Relaxed structures from a DFT study of a neutral N atom on Si's site in clean Si(001)-2×1, strained by +3.0% in its plane

They can include metastable forms and reference structures, such as a clean host or a free molecule. Learned potentials proposed many of the starting structures, and made any amorphous part.

A slab (H32NSi223, net moment 0.3 μB), relaxed in r2SCAN+rVV10 with the first 64 atoms held:
256
Lattice="15.836 0 0 0 15.836 0 0 0 30" pbc="T T F"
H 1.154 1.98 6
H 2.805 1.98 6
H 5.113 1.98 6
H 6.764 1.98 6
H 9.072 1.98 6
H 10.723 1.98 6
H 13.031 1.98 6
H 14.682 1.98 6
H 1.154 5.939 6
H 2.805 5.939 6
H 5.113 5.939 6
H 6.764 5.939 6
H 9.072 5.939 6
H 10.723 5.939 6
H 13.031 5.939 6
H 14.682 5.939 6
H 1.154 9.898 6
H 2.805 9.898 6
H 5.113 9.898 6
H 6.764 9.898 6
H 9.072 9.898 6
H 10.723 9.898 6
H 13.031 9.898 6
H 14.682 9.898 6
H 1.154 13.857 6
H 2.805 13.857 6
H 5.113 13.857 6
H 6.764 13.857 6
H 9.072 13.857 6
H 10.723 13.857 6
H 13.031 13.857 6
H 14.682 13.857 6
Si 0 1.98 6.942
Si 3.959 1.98 6.942
Si 7.918 1.98 6.942
Si 11.877 1.98 6.942
Si 0 5.939 6.942
Si 3.959 5.939 6.942
Si 7.918 5.939 6.942
Si 11.877 5.939 6.942
Si 0 9.898 6.942
Si 3.959 9.898 6.942
Si 7.918 9.898 6.942
Si 11.877 9.898 6.942
Si 0 13.857 6.942
Si 3.959 13.857 6.942
Si 7.918 13.857 6.942
Si 11.877 13.857 6.942
Si 0 0 8.273
Si 3.959 0 8.273
Si 7.918 0 8.273
Si 11.877 0 8.273
Si 0 3.959 8.273
Si 3.959 3.959 8.273
Si 7.918 3.959 8.273
Si 11.877 3.959 8.273
Si 0 7.918 8.273
Si 3.959 7.918 8.273
Si 7.918 7.918 8.273
Si 11.877 7.918 8.273
Si 0 11.877 8.273
Si 3.959 11.877 8.273
Si 7.918 11.877 8.273
Si 11.877 11.877 8.273
Si 1.98 0 9.59
Si 5.942 0 9.599
Si 9.895 0 9.591
Si 13.857 0 9.599
Si 1.98 3.958 9.589
Si 5.962 3.986 9.628
Si 9.873 3.987 9.621
Si 13.856 3.958 9.597
Si 1.98 7.918 9.587
Si 5.936 7.918 9.594
Si 9.9 7.918 9.586
Si 13.857 7.918 9.595
Si 9.873 11.849 9.621
Si 1.98 11.878 9.589
Si 5.962 11.85 9.629
Si 13.856 11.878 9.597
Si 1.981 1.98 10.908
Si 5.942 1.988 10.923
Si 9.895 1.988 10.909
Si 13.856 1.98 10.923
Si 1.979 5.94 10.904
Si 13.858 5.939 10.917
Si 1.979 9.896 10.904
Si 13.858 9.897 10.917
Si 5.942 13.848 10.924
Si 9.895 13.848 10.908
Si 1.981 13.856 10.908
Si 13.856 13.856 10.923
Si 5.969 5.999 10.983
Si 9.865 6 10.971
Si 5.969 9.837 10.984
Si 9.865 9.836 10.971
Si 0.009 1.979 12.237
Si 3.953 1.982 12.236
Si 7.927 2.021 12.233
Si 11.866 1.982 12.236
Si 0.009 5.938 12.232
Si 3.949 5.943 12.232
Si 11.871 5.942 12.231
Si 0.009 9.898 12.232
Si 3.949 9.894 12.232
Si 11.871 9.895 12.231
Si 7.927 13.815 12.233
Si 0.009 13.857 12.237
Si 3.953 13.855 12.236
Si 11.866 13.855 12.236
Si 7.924 6.199 12.409
Si 7.925 9.637 12.409
Si 0.01 7.918 13.549
Si 4.04 7.918 13.539
N 7.922 7.918 13.531
Si 11.776 7.918 13.535
Si 0.009 0 13.56
Si 3.946 0 13.556
Si 7.927 0 13.551
Si 11.86 0 13.557
Si 0.016 3.96 13.556
Si 3.956 3.963 13.556
Si 7.933 4.046 13.564
Si 11.864 3.963 13.556
Si 7.933 11.789 13.564
Si 0.016 11.876 13.555
Si 3.956 11.873 13.556
Si 11.863 11.873 13.556
Si 6.208 7.918 14.654
Si 9.632 7.919 14.705
Si 5.939 0 14.846
Si 5.951 3.955 14.848
Si 13.859 3.96 14.848
Si 13.812 7.918 14.838
Si 5.951 11.881 14.848
Si 13.859 11.876 14.848
Si 1.978 0 14.907
Si 9.889 0 14.902
Si 13.85 0 14.852
Si 1.987 3.96 14.903
Si 9.892 3.955 14.902
Si 2.019 7.918 14.891
Si 1.987 11.876 14.903
Si 9.892 11.882 14.902
Si 13.849 5.947 16.147
Si 6.013 5.977 16.077
Si 6.013 9.858 16.077
Si 13.849 9.889 16.147
Si 1.983 1.981 16.24
Si 5.946 1.976 16.159
Si 9.89 1.977 16.239
Si 13.854 1.981 16.161
Si 1.989 5.947 16.226
Si 9.823 5.976 16.155
Si 1.989 9.889 16.226
Si 9.823 9.861 16.155
Si 1.983 13.855 16.24
Si 5.946 13.86 16.159
Si 9.89 13.86 16.239
Si 13.854 13.854 16.16
Si 4.009 1.982 17.518
Si 7.876 1.978 17.529
Si 11.912 1.984 17.517
Si 15.795 1.982 17.52
Si 7.874 5.94 17.522
Si 4.041 5.979 17.459
Si 11.879 5.979 17.458
Si 15.795 5.95 17.509
Si 4.041 9.856 17.459
Si 7.874 9.897 17.523
Si 11.879 9.858 17.459
Si 15.795 9.886 17.508
Si 4.009 13.853 17.518
Si 7.875 13.859 17.529
Si 11.912 13.852 17.516
Si 15.795 13.855 17.52
Si 4.045 -0.001 18.842
Si 11.949 0 18.838
Si 15.804 0 18.844
Si 4.022 3.986 18.806
Si 7.839 3.961 18.845
Si 11.879 3.987 18.805
Si 15.76 3.97 18.83
Si 4.056 7.918 18.829
Si 7.887 7.918 18.848
Si 11.941 7.918 18.824
Si 15.806 7.918 18.845
Si 4.022 11.849 18.806
Si 11.879 11.849 18.806
Si 7.839 11.876 18.845
Si 15.76 11.866 18.83
Si 7.886 0 18.855
Si 2.015 0 20.038
Si 9.93 -0.001 20.049
Si 1.968 3.983 20.009
Si 9.863 3.968 20.044
Si 2.024 7.918 20.03
Si 9.929 7.918 20.046
Si 1.968 11.853 20.009
Si 9.863 11.868 20.045
Si 5.966 0 20.299
Si 13.878 0 20.281
Si 5.913 3.969 20.29
Si 13.813 3.981 20.258
Si 5.971 7.918 20.297
Si 13.876 7.918 20.276
Si 5.913 11.867 20.29
Si 13.813 11.855 20.258
Si 1.989 1.995 21.302
Si 9.897 1.984 21.328
Si 1.99 5.944 21.321
Si 9.897 5.942 21.337
Si 1.99 9.893 21.322
Si 9.897 9.894 21.337
Si 1.989 13.84 21.301
Si 9.897 13.852 21.329
Si 13.844 1.994 21.638
Si 13.845 13.842 21.638
Si 5.943 1.986 21.666
Si 5.943 5.941 21.676
Si 13.847 5.944 21.657
Si 5.942 9.895 21.676
Si 13.848 9.893 21.656
Si 5.943 13.85 21.666
Si 3.826 1.902 22.836
Si 11.746 1.894 22.843
Si 0.129 2.095 22.809
Si 0.129 5.85 22.832
Si 0.13 9.987 22.833
Si 0.129 13.741 22.808
Si 3.825 13.933 22.835
Si 11.747 13.942 22.843
Si 8.055 2.083 22.852
Si 8.053 5.846 22.862
Si 3.829 6.04 22.857
Si 11.745 6.04 22.858
Si 3.829 9.795 22.857
Si 11.745 9.797 22.857
Si 8.053 9.99 22.863
Si 8.053 13.752 22.854
Si 0.979 0 23.496
Si 8.923 -0.001 23.547
Si 1.008 7.918 23.546
Si 2.943 3.972 23.552
Si 10.869 3.966 23.557
Si 8.931 7.918 23.57
Si 2.943 11.864 23.552
Si 10.869 11.871 23.558
Si 3.193 0 24.132
Si 11.148 0 24.18
Si 0.715 3.964 24.185
Si 8.647 3.961 24.217
Si 3.23 7.918 24.218
Si 11.159 7.919 24.224
Si 0.715 11.873 24.186
Si 8.647 11.874 24.219

A slab (H32NSi223, net moment 1 μB), relaxed in r2SCAN+rVV10 with the first 64 atoms held:
256
Lattice="15.836 0 0 0 15.836 0 0 0 30" pbc="T T F"
H 1.154 1.98 6
H 2.805 1.98 6
H 5.113 1.98 6
H 6.764 1.98 6
H 9.072 1.98 6
H 10.723 1.98 6
H 13.031 1.98 6
H 14.682 1.98 6
H 1.154 5.939 6
H 2.805 5.939 6
H 5.113 5.939 6
H 6.764 5.939 6
H 9.072 5.939 6
H 10.723 5.939 6
H 13.031 5.939 6
H 14.682 5.939 6
H 1.154 9.898 6
H 2.805 9.898 6
H 5.113 9.898 6
H 6.764 9.898 6
H 9.072 9.898 6
H 10.723 9.898 6
H 13.031 9.898 6
H 14.682 9.898 6
H 1.154 13.857 6
H 2.805 13.857 6
H 5.113 13.857 6
H 6.764 13.857 6
H 9.072 13.857 6
H 10.723 13.857 6
H 13.031 13.857 6
H 14.682 13.857 6
Si 0 1.98 6.942
Si 3.959 1.98 6.942
Si 7.918 1.98 6.942
Si 11.877 1.98 6.942
Si 0 5.939 6.942
Si 3.959 5.939 6.942
Si 7.918 5.939 6.942
Si 11.877 5.939 6.942
Si 0 9.898 6.942
Si 3.959 9.898 6.942
Si 7.918 9.898 6.942
Si 11.877 9.898 6.942
Si 0 13.857 6.942
Si 3.959 13.857 6.942
Si 7.918 13.857 6.942
Si 11.877 13.857 6.942
Si 0 0 8.273
Si 3.959 0 8.273
Si 7.918 0 8.273
Si 11.877 0 8.273
Si 0 3.959 8.273
Si 3.959 3.959 8.273
Si 7.918 3.959 8.273
Si 11.877 3.959 8.273
Si 0 7.918 8.273
Si 3.959 7.918 8.273
Si 7.918 7.918 8.273
Si 11.877 7.918 8.273
Si 0 11.877 8.273
Si 3.959 11.877 8.273
Si 7.918 11.877 8.273
Si 11.877 11.877 8.273
Si 1.98 0 9.591
Si 5.942 0 9.599
Si 9.894 0 9.591
Si 13.856 0 9.598
Si 1.98 3.959 9.589
Si 5.962 3.987 9.628
Si 9.874 3.987 9.621
Si 13.856 3.958 9.596
Si 1.979 7.918 9.587
Si 5.936 7.918 9.594
Si 9.9 7.918 9.586
Si 13.857 7.918 9.595
Si 9.874 11.848 9.622
Si 1.98 11.878 9.589
Si 5.962 11.85 9.628
Si 13.856 11.878 9.596
Si 1.981 1.98 10.909
Si 5.943 1.988 10.923
Si 9.895 1.988 10.908
Si 13.856 1.98 10.923
Si 1.979 5.941 10.905
Si 13.858 5.94 10.917
Si 1.979 9.896 10.904
Si 13.858 9.896 10.917
Si 5.943 13.848 10.923
Si 9.895 13.848 10.908
Si 1.981 13.856 10.909
Si 13.856 13.856 10.922
Si 5.97 5.999 10.983
Si 9.865 6 10.971
Si 5.969 9.838 10.982
Si 9.864 9.835 10.972
Si 0.008 1.979 12.236
Si 3.954 1.982 12.235
Si 7.928 2.023 12.232
Si 11.867 1.982 12.236
Si 0.009 5.938 12.233
Si 3.95 5.945 12.233
Si 11.871 5.943 12.231
Si 0.008 9.898 12.233
Si 3.95 9.892 12.232
Si 11.871 9.893 12.232
Si 7.928 13.813 12.232
Si 0.008 13.856 12.236
Si 3.954 13.855 12.235
Si 11.866 13.855 12.235
Si 7.926 6.201 12.409
Si 7.922 9.634 12.409
Si 7.934 0 13.549
Si 0.016 7.918 13.549
Si 4.046 7.919 13.542
N 7.922 7.918 13.529
Si 11.784 7.918 13.539
Si 0.014 0 13.558
Si 3.953 0.001 13.555
Si 11.867 0 13.557
Si 0.009 3.96 13.556
Si 3.951 3.964 13.554
Si 7.927 4.048 13.564
Si 11.857 3.964 13.555
Si 7.927 11.787 13.564
Si 0.009 11.876 13.556
Si 3.951 11.873 13.554
Si 11.858 11.873 13.555
Si 6.216 7.921 14.657
Si 9.643 7.915 14.707
Si 5.949 0 14.844
Si 5.944 3.957 14.848
Si 13.85 3.96 14.848
Si 13.822 7.918 14.84
Si 5.944 11.88 14.848
Si 13.849 11.876 14.848
Si 1.985 0 14.902
Si 9.897 -0.001 14.9
Si 13.858 0 14.853
Si 1.981 3.961 14.901
Si 9.886 3.956 14.902
Si 2.027 7.917 14.89
Si 1.981 11.875 14.901
Si 9.886 11.881 14.901
Si 13.85 5.946 16.149
Si 6.014 5.978 16.08
Si 6.015 9.861 16.081
Si 13.849 9.89 16.149
Si 1.984 1.98 16.234
Si 5.946 1.977 16.157
Si 9.891 1.976 16.237
Si 13.854 1.982 16.161
Si 1.991 5.947 16.224
Si 9.827 5.975 16.156
Si 1.991 9.889 16.224
Si 9.827 9.86 16.155
Si 1.983 13.856 16.234
Si 5.946 13.86 16.157
Si 9.89 13.859 16.236
Si 13.854 13.854 16.162
Si 4.007 1.978 17.513
Si 7.877 1.978 17.525
Si 11.91 1.983 17.517
Si 15.798 1.982 17.516
Si 7.88 5.936 17.525
Si 15.798 5.948 17.508
Si 4.043 5.978 17.457
Si 11.88 5.98 17.462
Si 4.042 9.858 17.458
Si 7.881 9.9 17.524
Si 11.879 9.857 17.461
Si 15.797 9.889 17.508
Si 4.007 13.858 17.513
Si 7.876 13.857 17.525
Si 11.91 13.853 17.518
Si 15.798 13.854 17.517
Si 3.998 0 18.843
Si 7.839 0 18.848
Si 11.905 0 18.842
Si 15.768 0 18.837
Si 4.06 3.981 18.797
Si 7.887 3.957 18.848
Si 11.921 3.986 18.806
Si 15.809 3.967 18.83
Si 4.009 7.918 18.827
Si 7.855 7.918 18.848
Si 11.899 7.919 18.831
Si 15.765 7.918 18.838
Si 11.92 11.85 18.807
Si 4.059 11.855 18.798
Si 7.886 11.879 18.849
Si 15.809 11.869 18.83
Si 1.959 -0.001 20.042
Si 9.866 0.001 20.046
Si 2.028 3.98 20.014
Si 1.965 7.917 20.03
Si 2.027 11.853 20.015
Si 9.921 3.956 20.056
Si 9.878 7.918 20.062
Si 9.92 11.88 20.057
Si 5.912 -0.001 20.295
Si 13.833 0 20.273
Si 5.962 3.955 20.277
Si 13.872 3.977 20.253
Si 5.922 7.918 20.284
Si 13.828 7.918 20.275
Si 5.962 11.88 20.277
Si 13.871 11.86 20.252
Si 2 1.992 21.307
Si 9.896 1.975 21.334
Si 1.99 5.942 21.317
Si 9.917 5.94 21.347
Si 1.991 9.891 21.319
Si 9.916 9.896 21.348
Si 2.001 13.84 21.305
Si 9.896 13.863 21.334
Si 13.854 1.989 21.63
Si 5.917 5.932 21.649
Si 13.867 5.937 21.647
Si 5.916 9.904 21.649
Si 13.868 9.9 21.648
Si 13.854 13.847 21.63
Si 5.936 1.982 21.665
Si 5.936 13.853 21.665
Si 0.131 1.911 22.805
Si 3.828 2.082 22.845
Si 11.759 2.061 22.839
Si 11.77 5.839 22.845
Si 8.025 5.949 22.823
Si 0.139 6.04 22.832
Si 0.139 9.798 22.833
Si 8.023 9.886 22.823
Si 11.771 9.996 22.845
Si 3.827 13.753 22.844
Si 11.758 13.778 22.837
Si 0.133 13.925 22.805
Si 8.045 1.865 22.859
Si 3.821 5.846 22.851
Si 3.822 9.993 22.854
Si 8.045 13.971 22.857
Si 2.968 0 23.522
Si 10.865 0.002 23.538
Si 8.954 3.912 23.544
Si 1.014 3.971 23.523
Si 2.948 7.92 23.543
Si 1.019 11.866 23.523
Si 8.951 11.923 23.543
Si 11.068 7.918 23.673
Si 8.781 7.917 23.872
Si 0.735 0 24.108
Si 8.641 0 24.236
Si 11.174 3.946 24.18
Si 3.231 3.962 24.205
Si 0.721 7.918 24.204
Si 3.235 11.877 24.213
Si 11.172 11.891 24.175

A slab (H32NSi223, net moment 3 μB), relaxed in r2SCAN+rVV10 with the first 64 atoms held:
256
Lattice="15.836 0 0 0 15.836 0 0 0 30" pbc="T T F"
H 1.154 1.98 6
H 2.805 1.98 6
H 5.113 1.98 6
H 6.764 1.98 6
H 9.072 1.98 6
H 10.723 1.98 6
H 13.031 1.98 6
H 14.682 1.98 6
H 1.154 5.939 6
H 2.805 5.939 6
H 5.113 5.939 6
H 6.764 5.939 6
H 9.072 5.939 6
H 10.723 5.939 6
H 13.031 5.939 6
H 14.682 5.939 6
H 1.154 9.898 6
H 2.805 9.898 6
H 5.113 9.898 6
H 6.764 9.898 6
H 9.072 9.898 6
H 10.723 9.898 6
H 13.031 9.898 6
H 14.682 9.898 6
H 1.154 13.857 6
H 2.805 13.857 6
H 5.113 13.857 6
H 6.764 13.857 6
H 9.072 13.857 6
H 10.723 13.857 6
H 13.031 13.857 6
H 14.682 13.857 6
Si 0 1.98 6.942
Si 3.959 1.98 6.942
Si 7.918 1.98 6.942
Si 11.877 1.98 6.942
Si 0 5.939 6.942
Si 3.959 5.939 6.942
Si 7.918 5.939 6.942
Si 11.877 5.939 6.942
Si 0 9.898 6.942
Si 3.959 9.898 6.942
Si 7.918 9.898 6.942
Si 11.877 9.898 6.942
Si 0 13.857 6.942
Si 3.959 13.857 6.942
Si 7.918 13.857 6.942
Si 11.877 13.857 6.942
Si 0 0 8.273
Si 3.959 0 8.273
Si 7.918 0 8.273
Si 11.877 0 8.273
Si 0 3.959 8.273
Si 3.959 3.959 8.273
Si 7.918 3.959 8.273
Si 11.877 3.959 8.273
Si 0 7.918 8.273
Si 3.959 7.918 8.273
Si 7.918 7.918 8.273
Si 11.877 7.918 8.273
Si 0 11.877 8.273
Si 3.959 11.877 8.273
Si 7.918 11.877 8.273
Si 11.877 11.877 8.273
Si 1.983 0 9.592
Si 5.948 0 9.606
Si 9.897 0 9.599
Si 13.86 0 9.6
Si 1.98 3.954 9.586
Si 5.95 3.967 9.607
Si 9.873 4.009 9.642
Si 13.859 3.959 9.597
Si 1.979 7.918 9.587
Si 5.927 7.918 9.582
Si 9.905 7.918 9.589
Si 13.858 7.918 9.597
Si 9.873 11.827 9.642
Si 1.98 11.882 9.586
Si 5.95 11.869 9.607
Si 13.859 11.877 9.597
Si 1.995 1.979 10.911
Si 5.961 1.989 10.928
Si 9.907 1.997 10.915
Si 13.87 1.981 10.925
Si 1.97 5.933 10.897
Si 13.854 5.939 10.921
Si 5.931 5.964 10.927
Si 1.97 9.904 10.897
Si 5.932 9.872 10.927
Si 13.853 9.897 10.921
Si 5.961 13.847 10.928
Si 9.907 13.84 10.914
Si 1.995 13.856 10.912
Si 13.869 13.855 10.925
Si 9.834 6.034 11.013
Si 9.834 9.802 11.012
Si 0.027 1.979 12.24
Si 3.972 1.983 12.239
Si 7.948 2.05 12.249
Si 11.886 1.986 12.243
Si 0.014 5.937 12.235
Si 3.939 5.94 12.217
Si 0.013 9.899 12.235
Si 3.94 9.897 12.217
Si 7.949 13.786 12.249
Si 0.026 13.856 12.241
Si 3.973 13.854 12.239
Si 11.885 13.851 12.242
Si 11.877 5.953 12.252
Si 11.877 9.883 12.251
Si 7.804 6.291 12.37
Si 7.805 9.545 12.369
N 7.45 7.918 13.212
Si 3.996 7.918 13.526
Si 0.037 -0.001 13.564
Si 3.976 0 13.559
Si 7.958 0 13.553
Si 11.891 0 13.561
Si 0.043 3.96 13.561
Si 3.981 3.967 13.555
Si 11.898 3.968 13.566
Si 7.948 4.114 13.563
Si 0.083 7.918 13.553
Si 11.989 7.919 13.577
Si 7.951 11.721 13.562
Si 0.04 11.876 13.562
Si 3.983 11.869 13.555
Si 11.896 11.869 13.566
Si 6.163 7.918 14.524
Si 2.011 -0.001 14.909
Si 5.973 0 14.851
Si 9.924 0.001 14.908
Si 13.884 0 14.862
Si 2.019 3.961 14.906
Si 5.977 3.96 14.856
Si 9.928 3.979 14.905
Si 13.897 3.961 14.865
Si 2.049 7.919 14.896
Si 13.96 7.919 14.874
Si 2.018 11.874 14.903
Si 5.982 11.875 14.854
Si 9.928 11.857 14.908
Si 13.892 11.875 14.867
Si 10.156 7.917 15.014
Si 6.07 6.007 16.041
Si 6.072 9.829 16.041
Si 2.024 1.981 16.242
Si 5.986 1.977 16.165
Si 9.934 1.989 16.233
Si 13.9 1.979 16.176
Si 2.046 5.946 16.232
Si 13.927 5.94 16.179
Si 2.046 9.892 16.231
Si 13.923 9.896 16.183
Si 2.024 13.852 16.241
Si 5.989 13.858 16.163
Si 9.934 13.85 16.235
Si 13.896 13.857 16.178
Si 9.981 5.93 16.265
Si 9.98 9.903 16.266
Si 4.111 9.854 17.447
Si 0.011 1.978 17.534
Si 4.048 1.978 17.524
Si 7.926 1.982 17.528
Si 11.957 1.987 17.528
Si 0.035 5.943 17.536
Si 11.996 5.933 17.55
Si 4.109 5.988 17.451
Si 7.945 5.952 17.504
Si 0.034 9.898 17.535
Si 7.945 9.881 17.506
Si 4.051 13.848 17.519
Si 0.01 13.854 17.533
Si 7.927 13.858 17.529
Si 11.954 13.856 17.534
Si 11.993 9.895 17.556
Si 4.083 3.992 18.799
Si 7.911 3.971 18.837
Si 4.097 7.927 18.83
Si 4.087 11.843 18.805
Si 7.906 11.865 18.832
Si 4.079 15.825 18.848
Si 7.941 0.006 18.857
Si 11.986 0.01 18.854
Si 11.982 3.954 18.87
Si 15.832 3.961 18.852
Si 0.034 7.923 18.864
Si 7.951 7.913 18.851
Si 12.005 7.908 18.871
Si 0.002 11.875 18.858
Si 11.976 11.882 18.867
Si 0.024 15.83 18.86
Si 2.041 3.978 20.023
Si 2.049 11.857 20.038
Si 9.971 0.006 20.085
Si 9.935 3.966 20.062
Si 2.079 7.924 20.068
Si 9.979 7.912 20.085
Si 9.927 11.871 20.053
Si 2.064 15.828 20.076
Si 13.93 0.006 20.284
Si 5.982 3.969 20.274
Si 13.908 3.958 20.305
Si 6.023 7.924 20.276
Si 13.943 7.913 20.297
Si 5.986 11.867 20.28
Si 13.904 11.878 20.3
Si 6.014 15.83 20.281
Si 2.053 1.998 21.323
Si 2.049 5.936 21.34
Si 9.949 13.847 21.347
Si 9.97 2.003 21.368
Si 9.973 5.921 21.374
Si 2.067 9.91 21.363
Si 9.953 9.902 21.354
Si 2.073 13.824 21.35
Si 5.976 1.98 21.637
Si 5.977 5.948 21.646
Si 13.939 1.976 21.669
Si 13.938 5.94 21.676
Si 6.018 9.893 21.662
Si 13.896 9.892 21.661
Si 6.017 13.852 21.654
Si 13.896 13.865 21.655
Si 3.893 1.9 22.849
Si 8.063 1.993 22.838
Si 0.21 2.09 22.849
Si 8.066 5.93 22.844
Si 0.16 9.909 22.839
Si 0.165 13.839 22.826
Si 11.84 1.894 22.859
Si 0.204 5.834 22.864
Si 3.894 6.032 22.862
Si 11.841 6.028 22.867
Si 3.928 9.812 22.859
Si 11.805 9.808 22.869
Si 8.108 10.002 22.871
Si 8.106 13.746 22.865
Si 3.929 13.935 22.85
Si 11.803 13.942 22.86
Si 1.1 0.029 23.539
Si 3.017 3.965 23.559
Si 1.096 7.889 23.562
Si 9.002 7.949 23.566
Si 10.926 11.876 23.558
Si 8.995 15.804 23.552
Si 11.146 3.96 23.699
Si 3.243 11.875 23.716
Si 8.798 3.96 23.928
Si 0.891 11.876 23.931
Si 3.319 -0.001 24.175
Si 11.22 0.001 24.198
Si 0.794 3.958 24.225
Si 3.321 7.923 24.207
Si 11.228 7.917 24.215
Si 8.704 11.876 24.233
